Within r2SCAN, CoRu₄V₅ (space group P4/mmm) (under biaxial strain of -1.5% in the (001) plane) is found to have a magnetic moment of 0.5 μB/atom.
Within PBEsol+SOC, Co2GaGe (space group Fm-3m) (+0.75% uniaxial strain along [111]) is found to have a magnetic moment of 0.3 μB/atom.
FeGe₂Sc₂Zn₄ (space group I4/mmm) (in the Sc₂FeAl₄Ge₂ lattice) was studied in GAM, where its magnetic moment equals 0.3 μB/atom.
Al₅FeMn₄ (space group P4/mmm) was studied in HSE06, where its magnetic moment equals 1.3 μB/atom.